Computed values

monoclinic Si3C2 (space group Cm), +1.6% biaxial strain parallel to (001); PET-OMAD-S (machine-learned potential); wavenumber of the lowest-lying optical phonon at the Brillouin zone centre (negative if imaginary): 155.0 cm^-1
cubic Cu2P (space group Fm-3m); PET-OMat-S (machine-learned potential); wavenumber of the lowest-lying optical phonon at the Brillouin zone centre (negative if imaginary): 146.7 cm^-1
cubic Mg2Si, at a pressure of 6 GPa; GGA-PBEsol; wavenumber of the lowest-lying optical phonon at the Brillouin zone centre (negative if imaginary): 290.1 cm^-1
C54-TiSi2, +2.4% uniaxial deformation along [100]; GGA-PBEsol; wavenumber of the lowest-lying optical phonon at the Brillouin zone centre (negative if imaginary): 174.7 cm^-1